Simulation summary

reaction Ti(N(CH3)2)(NH2)* → Ti(HN(CH3)2)(NH)* on N/Ti-terminated TiN(100); harmonic transition-state theory on RPBE//rev-vdW-DF2; log10 of the forward rate coefficient in s⁻¹ at 200 °C: -3.4; log10 of the forward rate coefficient in s⁻¹ at 300 °C: -0.3; log10 of the forward rate coefficient in s⁻¹ at 400 °C: 1.8; log10(k<sub>rev</sub>/s⁻¹) at 300 °C: 5.9
the reaction NH2NH* → NH2* + NH* on Ir(211); harmonic transition-state theory on RPBE//rev-vdW-DF2; log10 of the forward rate coefficient in s⁻¹ at 200 °C: 10.9; log10 of the forward rate coefficient in s⁻¹ at 300 °C: 11.5; log10 of the forward rate coefficient in s⁻¹ at 400 °C: 12.0; log₁₀(k_−1/s⁻¹), reverse step, per site with θ = 1 for each reacting adsorbate, T = 300 °C: -7.1
reaction C2H4* → 2 CH2* on Si-terminated C49-TiSi2(021) (axes a < c < b); harmonic transition-state theory on RPBE//rev-vdW-DF2; log10 of the forward rate coefficient in s⁻¹ at 200 °C: 3.3; log10 of the forward rate coefficient in s⁻¹ at 300 °C: 5.0; log10 of the forward rate coefficient in s⁻¹ at 400 °C: 6.2; log₁₀(k_−1/s⁻¹), reverse step, per site with θ = 1 for each reacting adsorbate, T = 300 °C: 4.9; log10 of the fraction of gas-phase collisions with the surface that lead to reaction at 300 °C: -7.7
AlHCl2(ads) → AlCl2(ads) + H(ads) on Al-terminated RuAl(100); harmonic transition-state theory on r²SCAN+rVV10//rev-vdW-DF2 (remark: the same calculation in rev-vdW-DF2 missed its lab check on barriers); log10 of the forward rate coefficient in s⁻¹ at 200 °C: -0.1; log10 of the forward rate coefficient in s⁻¹ at 300 °C: 2.3; log10 of the forward rate coefficient in s⁻¹ at 400 °C: 4.1; log₁₀(k_−1/s⁻¹), reverse step, per site with θ = 1 for each reacting adsorbate, T = 300 °C: 11.1; log10 of the fraction of gas-phase collisions with the surface that lead to reaction at 300 °C: 0.0
elementary step HCl* + O* → OH* + Cl* on NiSi(111) with mixed Ni/Si termination; harmonic transition-state theory on rev-vdW-DF2 (remark: this method missed its lab check on barriers); base-10 logarithm of the per-site forward rate constant in s⁻¹ at 200 °C and unit coverages: 11.7; base-10 logarithm of the per-site forward rate constant in s⁻¹ at 300 °C and unit coverages: 11.6; base-10 logarithm of the per-site forward rate constant in s⁻¹ at 400 °C and unit coverages: 11.6; log₁₀(k_−1/s⁻¹), reverse step, per site with θ = 1 for each reacting adsorbate, T = 300 °C: 0.6
AlH(Me-amd)* → AlH* + Me-amd* over Rh(111), Me-amd: N,N'-dimethylacetamidinate; harmonic transition-state theory on optB88-vdW//rev-vdW-DF2 (remark: the same calculation in rev-vdW-DF2 missed its lab check on barriers; DFT didn't follow the whole path); log10 of the forward rate coefficient in s⁻¹ at 200 °C: 2.7; log10 of the forward rate coefficient in s⁻¹ at 300 °C: 4.1; log10 of the forward rate coefficient in s⁻¹ at 400 °C: 5.1; log₁₀(k_−1/s⁻¹), reverse step, per site with θ = 1 for each reacting adsorbate, T = 300 °C: 11.6
protonation of adsorbed acac by N<sub>2</sub>H<sub>4</sub>* to form Hacac* and NH<sub>2</sub>NH* on Ru(10-11), Hacac: acetylacetone (enol), acac: acetylacetonate; harmonic transition-state theory on rev-vdW-DF2 (remark: this method missed its lab check on barriers; the barrier may be too low, as DFT didn't follow the whole path); base-10 logarithm of the per-site forward rate constant in s⁻¹ at 200 °C and unit coverages: 4.2; base-10 logarithm of the per-site forward rate constant in s⁻¹ at 300 °C and unit coverages: 5.7; base-10 logarithm of the per-site forward rate constant in s⁻¹ at 400 °C and unit coverages: 6.8; log₁₀(k_−1/s⁻¹), reverse step, per site with θ = 1 for each reacting adsorbate, T = 300 °C: 5.7
the reaction W((CH3)3CN)2(CH3NCH2)(N(CH3)2)* → W((CH3)3CN)2(N(CH3)2)* + CH3NCH2* on W(110); harmonic transition-state theory on rev-vdW-DF2 (remark: this method missed its lab check on barriers; the barrier may be too low, as DFT didn't follow the whole path; an earlier saddle may be higher); log10 of the forward rate coefficient in s⁻¹ at 200 °C: 10.0; log10 of the forward rate coefficient in s⁻¹ at 300 °C: 10.6; log10 of the forward rate coefficient in s⁻¹ at 400 °C: 11.0; log₁₀(k_−1/s⁻¹), reverse step, per site with θ = 1 for each reacting adsorbate, T = 300 °C: 2.6
step in which adsorbed CH<sub>2</sub>CN and adsorbed O react to give adsorbed CHCN and adsorbed OH on Co(0001); harmonic transition-state theory on RPBE//rev-vdW-DF2; base-10 logarithm of the per-site forward rate constant in s⁻¹ at 200 °C and unit coverages: 0.6; base-10 logarithm of the per-site forward rate constant in s⁻¹ at 300 °C and unit coverages: 2.7; base-10 logarithm of the per-site forward rate constant in s⁻¹ at 400 °C and unit coverages: 4.2; log₁₀(k_−1/s⁻¹), reverse step, per site with θ = 1 for each reacting adsorbate, T = 300 °C: 7.0
N atom transfer from adsorbed CH<sub>3</sub>N to the Si-terminated (112) surface of tetragonal WSi<sub>2</sub>, leaving CH<sub>3</sub>*; harmonic transition-state theory on optB88-vdW//rev-vdW-DF2 (remark: the same calculation in rev-vdW-DF2 missed its lab check on barriers); log10 of the forward rate coefficient in s⁻¹ at 200 °C: -5.8; log10 of the forward rate coefficient in s⁻¹ at 300 °C: -2.3; log10 of the forward rate coefficient in s⁻¹ at 400 °C: 0.2; log₁₀(k_−1/s⁻¹), reverse step, per site with θ = 1 for each reacting adsorbate, T = 300 °C: -10.9
reaction Al(CH3CH(CH2)CH3)3* + TiCpCl3* → Al(CH3CH(CH2)CH3)3Cl* + TiCpCl2* on Al-terminated γ-TiAl(110); harmonic transition-state theory on rev-vdW-DF2 (remark: this method missed its lab check on barriers; the program warned about an electronic state; a lower minimum lies just before the saddle; only an estimate, as no saddle converged); base-10 logarithm of the per-site forward rate constant in s⁻¹ at 200 °C and unit coverages: 7.8; base-10 logarithm of the per-site forward rate constant in s⁻¹ at 300 °C and unit coverages: 8.3; base-10 logarithm of the per-site forward rate constant in s⁻¹ at 400 °C and unit coverages: 8.7
splitting of CCHCCHCO* into co-products CHCCHC* and CO* on the (111) face of nickel; harmonic transition-state theory on r²SCAN+rVV10//rev-vdW-DF2 (remark: the same calculation in rev-vdW-DF2 missed its lab check on barriers); log10 of the forward rate coefficient in s⁻¹ at 200 °C: 4.4; log10 of the forward rate coefficient in s⁻¹ at 300 °C: 6.1; log10 of the forward rate coefficient in s⁻¹ at 400 °C: 7.3; log₁₀(k_−1/s⁻¹), reverse step, per site with θ = 1 for each reacting adsorbate, T = 300 °C: 0.3
reaction Mo(N(CH3)2)2(NH3)* → Mo(N(CH3)2)(NH3)* + N(CH3)2* on Mo/N-terminated β-Mo2N(001); harmonic transition-state theory on rev-vdW-DF2 (remark: this method missed its lab check on barriers); log10 of the forward rate coefficient in s⁻¹ at 200 °C: 2.1; log10 of the forward rate coefficient in s⁻¹ at 300 °C: 4.1; log10 of the forward rate coefficient in s⁻¹ at 400 °C: 5.5; log₁₀(k_−1/s⁻¹), reverse step, per site with θ = 1 for each reacting adsorbate, T = 300 °C: 10.0
reaction iPr-amd* → CH3CH(CH3)NCCH3* + CH3CH(CH3)N* on Al-terminated θ-CuAl2(001), iPr-amd: N,N'-diisopropylacetamidinate; harmonic transition-state theory on r²SCAN+rVV10//rev-vdW-DF2 (remark: the same calculation in rev-vdW-DF2 missed its lab check on barriers); log10 of the forward rate coefficient in s⁻¹ at 200 °C: 9.0; log10 of the forward rate coefficient in s⁻¹ at 300 °C: 9.5; log10 of the forward rate coefficient in s⁻¹ at 400 °C: 9.9; log₁₀(k_−1/s⁻¹), reverse step, per site with θ = 1 for each reacting adsorbate, T = 300 °C: -1.8
surface reaction AlH<sub>3</sub>_ads → AlH<sub>2</sub>_ads + H_ads on NiAl(110), Al/Ni termination; harmonic transition-state theory on rev-vdW-DF2 (remark: this method missed its lab check on barriers); log10 of the forward rate coefficient in s⁻¹ at 200 °C: 13.0; log10 of the forward rate coefficient in s⁻¹ at 300 °C: 13.1; log10 of the forward rate coefficient in s⁻¹ at 400 °C: 13.1; log₁₀(k_−1/s⁻¹), reverse step, per site with θ = 1 for each reacting adsorbate, T = 300 °C: 10.7; log10 of the fraction of gas-phase collisions with the surface that lead to reaction at 300 °C: 0.0
elementary step *CH<sub>3</sub>CH<sub>2</sub>CH<sub>2</sub>CH → *CH<sub>3</sub>CH<sub>2</sub>CH<sub>2</sub>C + *H over Sc/Si-terminated ScSi(010) (lattice parameters ordered c < a < b); harmonic transition-state theory on rev-vdW-DF2 (remark: this method missed its lab check on barriers; the program warned about an electronic state); log10 of the forward rate coefficient in s⁻¹ at 200 °C: 5.2; log10 of the forward rate coefficient in s⁻¹ at 300 °C: 6.5; log10 of the forward rate coefficient in s⁻¹ at 400 °C: 7.5; log₁₀(k_−1/s⁻¹), reverse step, per site with θ = 1 for each reacting adsorbate, T = 300 °C: 4.0
elementary step C<sub>2</sub>H<sub>5</sub>* → CH<sub>3</sub>* + CH<sub>2</sub>* over silicon-terminated ZrSi<sub>2</sub>(021) indexed with c < a < b; harmonic transition-state theory on r²SCAN+rVV10//rev-vdW-DF2 (remark: the same calculation in rev-vdW-DF2 missed its lab check on barriers); log10 of the forward rate coefficient in s⁻¹ at 200 °C: -11.8; log10 of the forward rate coefficient in s⁻¹ at 300 °C: -7.4; log10 of the forward rate coefficient in s⁻¹ at 400 °C: -4.3; log₁₀(k_−1/s⁻¹), reverse step, per site with θ = 1 for each reacting adsorbate, T = 300 °C: -10.4
the reaction SiClF* → SiCl* + F* on Si-terminated NbSi2(10-12); harmonic transition-state theory on optB88-vdW//rev-vdW-DF2 (remark: the same calculation in rev-vdW-DF2 missed its lab check on barriers; the surface itself rearranges); log10 of the forward rate coefficient in s⁻¹ at 200 °C: 7.7; log10 of the forward rate coefficient in s⁻¹ at 300 °C: 8.5; log10 of the forward rate coefficient in s⁻¹ at 400 °C: 9.0; log₁₀(k_−1/s⁻¹), reverse step, per site with θ = 1 for each reacting adsorbate, T = 300 °C: 6.4
conversion of adsorbed cyclic CCCCHCHCH into adsorbed CCHCHCHCC on Al<sub>3</sub>Ti(110) with Al termination; harmonic transition-state theory on optB88-vdW//rev-vdW-DF2 (remark: the same calculation in rev-vdW-DF2 missed its lab check on barriers; the saddle has no imaginary mode on a rigid slab); log10 of the forward rate coefficient in s⁻¹ at 200 °C: 1.9; log10 of the forward rate coefficient in s⁻¹ at 300 °C: 3.8; log10 of the forward rate coefficient in s⁻¹ at 400 °C: 5.2; log10(k<sub>rev</sub>/s⁻¹) at 300 °C: 8.0
splitting of SiCl(CH<sub>3</sub>)<sub>3</sub>* into co-products SiCl(CH<sub>3</sub>)<sub>2</sub>* and CH<sub>3</sub>* on the (110) face of molybdenum; harmonic transition-state theory on optB88-vdW//rev-vdW-DF2 (remark: the same calculation in rev-vdW-DF2 missed its lab check on barriers; the path may rise further; only an estimate, as no saddle converged; a reactant or product has no intact minimum; further bonds break past the saddle); log10 of the forward rate coefficient in s⁻¹ at 200 °C: 6.8; log10 of the forward rate coefficient in s⁻¹ at 300 °C: 7.6; log10 of the forward rate coefficient in s⁻¹ at 400 °C: 8.2; log10 of the fraction of gas-phase collisions with the surface that lead to reaction at 300 °C: -1.9
the reaction SiH3Cl* → SiH3* + Cl* on Si-terminated MnP-type RhSi(011) (axes b < a < c); harmonic transition-state theory on r²SCAN+rVV10//rev-vdW-DF2 (remark: the same calculation in rev-vdW-DF2 missed its lab check on barriers; the saddle is mainly another motion than the bond's breaking); log10 of the forward rate coefficient in s⁻¹ at 200 °C: 12.1; log10 of the forward rate coefficient in s⁻¹ at 300 °C: 12.1; log10 of the forward rate coefficient in s⁻¹ at 400 °C: 12.1; log₁₀(k_−1/s⁻¹), reverse step, per site with θ = 1 for each reacting adsorbate, T = 300 °C: 1.6; log10 of the fraction of gas-phase collisions with the surface that lead to reaction at 300 °C: 0.0
ALD surface step Rh(CH<sub>3</sub>NC(CH<sub>3</sub>)NCH<sub>2</sub>)* → Rh* + CH<sub>3</sub>NC(CH<sub>3</sub>)NCH<sub>2</sub>* on the Al/Rh-terminated RhAl(110) slab; harmonic transition-state theory on optB88-vdW//rev-vdW-DF2 (remark: the same calculation in rev-vdW-DF2 missed its lab check on barriers; an earlier saddle may be higher); log10 of the forward rate coefficient in s⁻¹ at 200 °C: 8.8; log10 of the forward rate coefficient in s⁻¹ at 300 °C: 9.4; log10 of the forward rate coefficient in s⁻¹ at 400 °C: 9.8; log₁₀(k_−1/s⁻¹), reverse step, per site with θ = 1 for each reacting adsorbate, T = 300 °C: 9.3
O atom transfer from adsorbed HCO to the Si-terminated (112) surface of tetragonal MoSi<sub>2</sub>, leaving CH*; harmonic transition-state theory on r²SCAN+rVV10//rev-vdW-DF2 (remark: the same calculation in rev-vdW-DF2 missed its lab check on barriers); log10 of the forward rate coefficient in s⁻¹ at 200 °C: 3.5; log10 of the forward rate coefficient in s⁻¹ at 300 °C: 5.2; log10 of the forward rate coefficient in s⁻¹ at 400 °C: 6.4
Ta(NH<sub>3</sub>)F<sub>5</sub>* → Ta(NH<sub>2</sub>)(HF)F<sub>4</sub>* on the N-terminated ε-TaN(10-11) surface; harmonic transition-state theory on RPBE//rev-vdW-DF2 (remark: the barrier may be far too high, as the path may not begin at the reactant's lowest pose; only an estimate, as no saddle converged); log10 of the forward rate coefficient in s⁻¹ at 200 °C: -12.6; log10 of the forward rate coefficient in s⁻¹ at 300 °C: -8.1; log10 of the forward rate coefficient in s⁻¹ at 400 °C: -4.9; log10(k<sub>rev</sub>/s⁻¹) at 300 °C: 1.8
*PF<sub>2</sub>O → *PF<sub>2</sub> + *O over Pt(111); harmonic transition-state theory on r²SCAN+rVV10//rev-vdW-DF2 (remark: the same calculation in rev-vdW-DF2 missed its lab check on barriers); log10 of the forward rate coefficient in s⁻¹ at 200 °C: -10.3; log10 of the forward rate coefficient in s⁻¹ at 300 °C: -6.3; log10 of the forward rate coefficient in s⁻¹ at 400 °C: -3.4; log₁₀(k_−1/s⁻¹), reverse step, per site with θ = 1 for each reacting adsorbate, T = 300 °C: 0.2
dissociation step AlH<sub>2</sub>(N(CH<sub>3</sub>)<sub>3</sub>)(ad) → AlH<sub>2</sub>(ad) + N(CH<sub>3</sub>)<sub>3</sub>(ad) on the Al-terminated Al<sub>3</sub>Ta(110) slab; harmonic transition-state theory on optB88-vdW//rev-vdW-DF2 (remark: the same calculation in rev-vdW-DF2 missed its lab check on barriers); log10 of the forward rate coefficient in s⁻¹ at 200 °C: 6.9; log10 of the forward rate coefficient in s⁻¹ at 300 °C: 8.1; log10 of the forward rate coefficient in s⁻¹ at 400 °C: 8.9; log₁₀(k_−1/s⁻¹), reverse step, per site with θ = 1 for each reacting adsorbate, T = 300 °C: 8.3
surface reaction PF<sub>2</sub>_ads → PF_ads + F_ads on CoAl(110), Al/Co termination; harmonic transition-state theory on optB88-vdW//rev-vdW-DF2 (remark: the same calculation in rev-vdW-DF2 missed its lab check on barriers); log10 of the forward rate coefficient in s⁻¹ at 200 °C: 10.9; log10 of the forward rate coefficient in s⁻¹ at 300 °C: 11.2; log10 of the forward rate coefficient in s⁻¹ at 400 °C: 11.4; log₁₀(k_−1/s⁻¹), reverse step, per site with θ = 1 for each reacting adsorbate, T = 300 °C: 10.3
dissociation of adsorbed Cp into adsorbed cyclo[CCHCHCHCH] and an adsorbed H atom on the Si-terminated Mo<sub>3</sub>Si(110) surface; harmonic transition-state theory on r²SCAN+rVV10//rev-vdW-DF2 (remark: the same calculation in rev-vdW-DF2 missed its lab check on barriers); log10 of the forward rate coefficient in s⁻¹ at 200 °C: 3.4; log10 of the forward rate coefficient in s⁻¹ at 300 °C: 5.0; log10 of the forward rate coefficient in s⁻¹ at 400 °C: 6.2; log₁₀(k_−1/s⁻¹), reverse step, per site with θ = 1 for each reacting adsorbate, T = 300 °C: 4.9
CH<sub>3</sub>CC* → CH<sub>2</sub>CC* + H* on the Si-terminated NiSi<sub>2</sub>(111) surface; harmonic transition-state theory on RPBE//rev-vdW-DF2; log10 of the forward rate coefficient in s⁻¹ at 200 °C: -1.0; log10 of the forward rate coefficient in s⁻¹ at 300 °C: 1.3; log10 of the forward rate coefficient in s⁻¹ at 400 °C: 2.9; log₁₀(k_−1/s⁻¹), reverse step, per site with θ = 1 for each reacting adsorbate, T = 300 °C: 3.5